Calculated properties

At the GAM level, a two-dimensional crystal of Br2FY shows a calculated largest spacing between adjacent energy levels near the Fermi level of 3.644 eV and a calculated HOMO-LUMO gap of 3.644 eV. According to r2SCAN+rVV10, Ag at the vanadium position (Ag_{V}) in ilmenite-type CuO3V (R-3, no. 148) (substituted fraction x = 1/8) (remark: doubtful: the moment doesn't fit the electron count, so bands are partly filled on this k-mesh) has a calculated largest spacing between adjacent energy levels near the Fermi level of 0.469 eV and a calculated HOMO-LUMO gap of 0.000 eV. According to hybrid DFT (HSE06), Al at the Ge position (Al_{Ge}) (4-fold site) in Ge2MgO5 (C2/c, no. 15) (substituted fraction x = 1/8) has a calculated largest spacing between adjacent energy levels near the Fermi level of 2.947 eV, a calculated HOMO-LUMO gap of 1.696 eV, a net spin magnetization integrated over the cell of 1 μ_B and a largest single-site spin moment (m_max) of 0.691 μ_B. At the hybrid DFT (HSE06) level, Ti at the Si position (Ti_{Si}) in Cu2S4SiZn (Pmn2_1, no. 31) (substituted fraction x = 1/4) shows a calculated largest spacing between adjacent energy levels near the Fermi level of 2.223 eV and a calculated HOMO-LUMO gap of 2.223 eV. In the lab, undoped Cu2S4SiZn (orthorhombic wurtz-stannite, Pmn21) shows an optical gap of 3.25 eV (optical band edge).